compound & system & theory & remark & isotropic ¹⁷O hyperfine coupling [MHz] & principal ¹⁷O hyperfine value (smallest in size) [MHz] & principal ¹⁷O hyperfine value (middle in size) [MHz] & principal ¹⁷O hyperfine value (largest in size) [MHz] \\
\hline
amorphous GaZnO_x (Ga/Zn = 5/1) & O atom (neighbours Ga at 1.81 Å (which has 3 O), Ga at 1.88 Å (4 O), Ga at 1.97 Å (5 O); 1.96 Å from the defect) at an O vacancy with one H 2.3 Å away (charge 0; as H on metal; the missing O was bonded to 3 Ga; the metals nearest to the vacant site are Ga at 1.6 Å, Ga at 1.7 Å, Ga at 1.9 Å, Zn at 3.2 Å and Ga at 3.3 Å) & DFT (r2SCAN) & not checked against measurements; a learned potential made the glass; this form is never the stable one in HSE06 & -40.8 & -24.2 & -24.5 & -73.7 \\
amorphous GaZnO_x (Ga/Zn = 2/1) & O atom (neighbours Ga at 1.83 Å (which has 3 O), Zn at 1.90 Å (3 O), Zn at 1.92 Å (4 O); 2.26 Å from the defect) at an O vacancy holding one H (charge 0; as H on metal; the missing O was bonded to 2 Ga and 1 Zn; nearest metals Ga at 1.7 Å, Ga at 1.9 Å, Zn at 2.0 Å, Zn at 3.1 Å and Ga at 3.3 Å) & DFT (r2SCAN) & not checked against measurements; a learned potential made the glass; it may ionize in a larger cell; this form is never the stable one in HSE06 & -30.4 & -21.5 & -21.8 & -47.8 \\
amorphous GaZnO_x (Ga/Zn = 1/2) & O atom (neighbours Zn at 1.90 Å (which has 4 O), Zn at 1.96 Å (4 O), Zn at 1.96 Å (4 O); 5.65 Å from the defect) at an O vacancy holding one H (charge 0; as H on metal; the missing O was bonded to 2 Ga and 1 Zn; nearest metals Zn at 1.6 Å, Ga at 2.0 Å, Ga at 2.6 Å, Ga at 3.2 Å and Zn at 3.2 Å) & HSE06 on r2SCAN geometries & not checked against measurements; a learned potential made the glass; it may ionize in a larger cell; this form is never the stable one in HSE06 & -47.0 & -37.3 & -37.4 & -66.4 \\
amorphous 2:3:1 indium-gallium-zinc oxide & O atom (neighbours Ga at 1.86 Å (which has 4 O), In at 2.10 Å (4 O), In at 2.27 Å (6 O); 3.09 Å from the defect) at an O vacancy with one H 3.0 Å away (charge 0; as H on metal; the missing O was bonded to 2 In, 1 Ga and 1 Zn; the metals nearest to the vacant site are In at 1.9 Å, In at 2.0 Å, In at 2.6 Å, In at 2.9 Å and In at 3.4 Å) & DFT (r2SCAN) & not checked against measurements; a learned potential made the glass; the structure isn't a minimum in HSE06; this form is never the stable one in HSE06 & -75.0 & -58.0 & -58.0 & -109 \\
amorphous 3:1:1 indium-gallium-zinc oxide & O atom (neighbours Ga at 1.91 Å (which has 3 O), Zn at 1.95 Å (4 O), In at 2.16 Å (6 O); 2.86 Å from the defect) at an O vacancy with one H 2.2 Å away (charge 0; as H on metal; the missing O was bonded to 2 In and 1 Ga; the metals nearest to the vacant site are In at 1.7 Å, Ga at 1.9 Å, In at 2.9 Å, Zn at 3.2 Å and In at 3.4 Å) & HSE06 on r2SCAN geometries & not checked against measurements; a learned potential made the glass; it may ionize in a larger cell; this form is never the stable one in HSE06 & -100 & -84.0 & -85.0 & -131 \\